Calculated properties

mTASK predicts that AtLaO [#129] has a calculated band gap of 4.5 eV. DFT-LDA gives the (010) surface of Ga5PAs2Sb2 [Cm] (8.2 Å film) an EA of 4.2 eV.